First-principles data

Formula  System  Theory  Remark  Result
InMe3 adsorbed on Mo(110), with half a layer of O in threefold hollows (2×1)  coverage 0.89 per nm², intact  r2SCAN+rVV10  at best metastable, as a reacted form is lower in r2SCAN+rVV10  total Bader charge summed over the adsorbate atoms, net of nuclear charge 0.03 e; change in work function on adsorption (ΔΦ) -0.20 eV
Ru(tmm)(CO)3 adsorbed on Ru(0001) precovered with 1.9 tmm per nm²  1.59 nm² cell, tmm: trimethylenemethane  rev-vdW-DF2  -  q_Bader(ads) -1.20 e; ΔΦ_ads 0.13 eV; ω_max of the adsorbate (harmonic) 3110 1/cm